r²SCAN run on Rb2AgVTe4 [Fddd] finished: E_form = -0.74 eV per atom
r²SCAN run on Ba3Pt [R-3] finished: E_form = -0.58 eV per atom
r2SCAN+rVV10 run on LaAuTe2 [Pbcm] finished: E_form = -1.21 eV per atom
r2SCAN+rVV10 run on La6Rh3Ir [P2_1/m] finished: E_form = -0.64 eV per atom
r²SCAN run on Fe3Pd8 [C2/m] finished: E_form = -0.15 eV per atom
r2SCAN+D4 run on BiSb [R3m] finished: E_form = -0.01 eV per atom
r²SCAN run on Rb24Pb7SnF48 [P1], no spin finished: E_form = -2.75 eV per atom
r2SCANh run on Sr3HfO5 [I4/mcm] finished: E_form = -3.13 eV per atom
r2SCAN+U run on Ni(ClO4)2 [R-3] finished: E_form = -0.24 eV per atom
r²SCAN run on LaAg3Au [P2_1/m] finished: E_form = -0.37 eV per atom
r²SCAN run on ScZr2Sn [Cmcm] finished: E_form = -0.41 eV per atom
r²SCAN run on Zr2Ta3Ga2Ge2 [P2_1/c] finished: E_form = -0.65 eV per atom
r²SCAN run on CoSi4 [I4/mmm] finished: E_form = -0.11 eV per atom
r²SCAN run on 1T-ZrS2 finished: E_form = -1.79 eV per atom [experimental value: formation enthalpy = -577.4 kJ/mol (hexagonal, 298 K)]
r²SCAN run on Ti5VC6 [C2/m] finished: E_form = -0.91 eV per atom
r²SCAN run on Ti7NbN8 [Fm-3m] finished: E_form = -1.84 eV per atom
r²SCAN run on V6Fe7 [R-3m] finished: E_form = 0.01 eV per atom
r²SCAN run on GdScGe2O7 [C2] finished: E_form = -2.77 eV per atom
r²SCAN run on Ti3NbN4 [Pm-3m] finished: E_form = -1.74 eV per atom
r2SCAN+rVV10 run on Ca3Pd2Bi3 [Cmcm] finished: E_form = -0.83 eV per atom
r²SCAN run on V15CuC8 [Cm] finished: E_form = -0.45 eV per atom
r²SCAN run on NdPt3Al2 [P6/mmm] finished: E_form = -1.18 eV per atom
r2SCAN+rVV10 run on AuSb2 [Pa-3] finished: E_form = -0.06 eV per atom [experimental value: formation enthalpy = -4.65 kcal/mol (298 K)]
r2SCAN+D4 run on ThOSe [P4/nmm] finished: E_form = -3.27 eV per atom